First-principles data

[r2SCAN] contact between two (111) faces of Al3Sc in the L12 structure with 11.5 chlorine atoms per square nanometer in between, lower layer first, close-packed directions parallel, aligned electrodes (remark: an idealized interface; a lower structure may exist): mean net Bader charge on interlayer Cl = -0.75 e, minimum Cl-Al distance = 2.31 Å, minimum Cl-Sc distance = 2.45 Å
[r2SCAN] Si-terminated fluorite CoSi2(111)/Cl/Si-terminated fluorite CoSi2(111) junction with 3.3 Cl atoms/nm², lower layer first, close-packed directions parallel, aligned electrodes (remark: an idealized interface; a lower structure may exist): mean net Bader charge on interlayer Cl = -0.59 e, minimum Cl-Si distance = 2.46 Å, minimum Cl-Co distance = 2.27 Å
[r2SCAN] C40 VSi2(0001)/Cl/C40 VSi2(0001) junction with 7 Cl atoms/nm², from bottom to top, no twist between close-packed directions (remark: an idealized interface): mean net Bader charge on interlayer Cl = -0.71 e, minimum Cl-Si distance = 2.19 Å, minimum Cl-V distance = 2.41 Å
[r2SCAN] bcc Mo(110)/Cl/bcc Mo(110) junction with 12.5 Cl atoms per nm², from bottom to top, no twist between close-packed directions (remark: an idealized interface): mean net Bader charge on interlayer Cl = -0.63 e, minimum Cl-Mo distance = 2.48 Å
[r2SCAN] bcc W(001)/Cl/bcc W(001) junction with 8.3 Cl atoms per nm², from bottom to top, no twist between close-packed directions (remark: an idealized interface): mean net Bader charge on interlayer Cl = -0.70 e, minimum Cl-W distance = 2.35 Å
[r2SCAN] Ir/Ir via interface, fcc (111) on both sides, with 6.9 Cl atoms/nm² at the interface, lower layer first, close-packed directions parallel, aligned electrodes (remark: an idealized interface): mean net Bader charge on interlayer Cl = -0.38 e, minimum Cl-Ir distance = 2.40 Å
[r2SCAN] the C11b MoSi2(110) / 7.1 Cl atoms per nm² / C11b MoSi2(110) junction, listed from the bottom up, close-packed rows parallel (remark: an idealized interface): mean net Bader charge on interlayer Cl = -0.68 e, minimum Cl-Si distance = 2.33 Å, minimum Cl-Mo distance = 2.53 Å
[r2SCAN] the C54 TiSi2(001) / 3.4 Cl atoms per nm² / C54 TiSi2(001) junction, listed from the bottom up, close-packed rows parallel, with a the shortest axis and c the longest (remark: an idealized interface): mean net Bader charge on interlayer Cl = -0.78 e, minimum Cl-Si distance = 2.71 Å, minimum Cl-Ti distance = 2.48 Å